Computed values

entrance-channel complex of the gas-phase WOF₄ + Al(CH₃)₂Cl → WOClF₃ + Al(CH₃)₂F exchange reaction, singlet; ωB97X-V; d(Al–F) for the bond formed by the reaction: 3.76 Å; Al-F MBO (bond formed on reaction): 0.00